Calculated properties

LiKCsSb (space group P2₁/m), same cell size and shape as CsRbLiSb by mBEEF => conduction-band effective mass 0.23 m₀
NaRhSe2 (space group R-3m) by TASK => conduction-band effective mass 0.38 m₀
ordered Ga₀.₅Al₀.₅N (space group Cm), (100) in-plane biaxial strain of +1.5%, no out-of-plane cell relaxation by AM05 => conduction-band effective mass 0.24 m₀
ZnLiNaS₂ (space group P3m1) by HSE06 => conduction-band effective mass 0.23 m₀
C₁₆H₄Cl₄N₄ (space group P1̄) by r2SCAN+D3(BJ) (remark: doubtful) => conduction-band effective mass 4.12 m₀
ilmenite-type ZnTiO3 (space group R-3) by r2SCAN (remark: doubtful) => conduction-band effective mass 3.20 m₀
scheelite NbLuO₄, +2.4% equibiaxial strain in (001) by SCAN => conduction-band effective mass 2.11 m₀
C₆H₆BrN (space group P2₁/m), under an applied pressure of 3 GPa by MS1 => conduction-band effective mass 2.76 m₀
Sb₄TeSe₃Cl₄ (space group P3m1), -1.6% equibiaxial strain in (0001) by TASK => conduction-band effective mass 0.30 m₀
C₅H₁₂Cl₂N₂Pd (space group P2₁2₁2₁), under an applied pressure of 3 GPa by r2SCAN+rVV10 (remark: doubtful) => conduction-band effective mass 5.03 m₀
BaCu2Se2 (space group Pnma), +1.2% biaxial strain in the (001) plane by r2SCAN => conduction-band effective mass 0.20 m₀
Ga₄B₃N₇ (space group R3) by r2SCAN (remark: doubtful) => conduction-band effective mass 0.54 m₀